orthorhombic Rh3SbTe (Pmc2_1) by r2SCAN+rVV10 -> density ρ 9.67 g/cm^3, energy relative to competing phases 53 meV atom⁻¹, E_coh per atom 4.89 eV atom⁻¹, DOS(EF) 0.49 per eV per atom
tetragonal AgAl3As2Se2 (P-4m2) by G0W0@r2SCAN -> one-shot GW band gap 2.41 eV
NiAs-type FeSb by r2SCAN meta-GGA -> largest atomic magnetic moment 2.54 μ_B, μ0M 0.00 T, abs(P(EF)) 0.00 %, energy gain of the FM state over the most stable alternative spin configuration -136 meV per magnetic atom
triclinic Cu4Mo5O17 (P-1) by r2SCAN meta-GGA -> electronic dielectric permittivity εel (r2SCAN meta-GGA) 8.89
triclinic Zr3Mn2Ni4 (10-1) (P-1) by r2SCAN meta-GGA -> surface energy γ 2.0 J/m2
calcite-type VBO3 (10-14) (R-3c) by r2SCAN+U -> surface energy γ 1.0 J/m2
triclinic NbSe2Cl2 (P-1) by r2SCAN+rVV10 -> shear modulus 17 GPa, elastic modulus (E) 44 GPa
monoclinic Y2O3 by HSE06 hybrid DFT -> calculated minimum direct energy gap 5.83 eV [experiment: Y2O3 (Ia-3): band gap = 5.6 eV (approximate value)]
rhombohedral MgB9N (R-3m) by r2SCAN meta-GGA -> B0 216 GPa
tetragonal MgGa2Te4 (102) (I-4) by r2SCAN+rVV10 -> surface energy γ 0.5 J/m2
monoclinic Zr6CN2 (10-1) (C2/m) by r2SCAN meta-GGA -> electron work function 3.5 eV
rhombohedral Ni3Cu7 (R-3m) by r2SCAN+rVV10 -> weighted surface energy of the Wulff shape 2.048 J/m2, particle flatness (Wulff model) 1.05, elongation of the equilibrium morphology 1, formation energy E_f of 5 nm NPs 0.201 eV atom⁻¹
orthorhombic LuNi5Sn (Pnma) by r2SCAN+rVV10 -> volume per atom 14 A^3/atom
hexagonal Zr2NbB6 (P6/mmm) by r2SCAN meta-GGA -> density ρ 6.34 g/cm^3, energy relative to competing phases 2 meV atom⁻¹, E_coh per atom 7.07 eV atom⁻¹, DOS(EF) 0.20 per eV per atom
Y2Te3 (Fddd) by r2SCAN+rVV10 -> B0 35 GPa
trigonal Ge3Te2Se (11-20) (P3m1) by r2SCAN+rVV10 -> surface energy γ 0.5 J/m2